Computed values

Within DFT-LDA, CaSn2Sb (P4/mmm) (-4.5% biaxial strain in the (001) plane) (remark: without LO-TO splitting) is found to have a highest zone-center phonon of 215 cm-1.
MgSiAs₂ (magnesium silicon arsenide) (Pna2₁, No. 33) was studied in r²SCAN+D3(BJ) (remark: without LO-TO splitting), where its highest zone-center phonon equals 413 cm-1.
HfMoS₃Te (P3m1, No. 156) (under an applied pressure of 4 GPa) was studied in HSE06+D3(BJ), where its density of states within about 0.2 eV of the Fermi level equals 0.513 states/eV per atom.
ordered ZnSn₀.₅Si₀.₅As₂ (I-4, No. 82) was studied in DFT (r2SCAN), where its calculated smallest direct gap equals 0.978 eV.
Within PBE0, Ruddlesden-Popper Ba₂ZrO₄ is found to have a calculated smallest direct gap of 5.538 eV.
BaSrCa₂Pt (P4/mmm, No. 123) was studied in DFT (PBEsol), where its lattice constant a equals 5.707 Å, its lattice constant c equals 5.936 Å, its density equals 4.296 g/cm³ and its mean distance to the nearest neighbour equals 3.113 Å.
HfSHBr (R3m, No. 160) was studied in MACE-MPA-0+D3(BJ) (machine-learned potential), where its volume equals 18 Å³/atom.
Li₄AgAu₃Se₄ (C2/m, No. 12) was studied in DFT (r2SCAN) (remark: doubtful: it relaxed to a cell whose proportions differ from the given one's by over 8%), where its volume equals 22 Å³/atom.
Within PET-MAD-S 1.6 (machine-learned potential), LaInSe₂ (P2₁, No. 4) is found to have a volume of 28 Å³/atom.
ordered Sr₀.₇₅Ca₀.₂₅Cl₂ (Pm-3m, No. 221) was studied in PET-OMat-S (machine-learned potential), where its shear modulus (Hill average) equals 12.70 GPa, its Young's modulus (Hill average) equals 34.05 GPa, its highest zone-centre vibration of the computed cell equals 207.8 cm⁻¹, its energy of mixing from SrCl2 and CaCl2 in the Fm-3m structure equals 4.744 meV/atom, its Poisson's ratio (Hill average) equals 0.340 and its longitudinal speed of sound in a polycrystal equals 4.274 km/s.
ordered CdSn₀.₅Si₀.₅P₂ (I-4, No. 82) was studied in mBEEF, where its hole mass (harmonic mean over directions) equals 0.359 m_e.
ordered ZnS₀.₁₂₅Se₀.₈₇₅ (P3m1, No. 156) was studied in PET-OMAD-S (machine-learned potential), where its volume equals 22 Å³/atom.